DFT results

Formula  Space group  Method  Remark  Result
BiAs  C2/m  r2SCAN+rVV10  -  net magnetization 0.00 μ_B/atom
LuMgTiH7  No. 147  r2SCAN+rVV10  the magnetic order is undecided  highest magnetic moment on any atom 0.78 Bohr magnetons; saturation magnetization 0.07 T; absolute spin polarisation at the Fermi level 1 %; ferromagnetic stabilization energy relative to the lowest competing magnetic order 0.0 meV per magnetic atom
Sc4MnCo6Si  No. 164  r2SCAN+rVV10  -  enthalpy of formation -0.31 eV atom⁻¹
LaGaTeO6  No. 33  r2SCAN  -  mean atomic volume 12.3 A^3/atom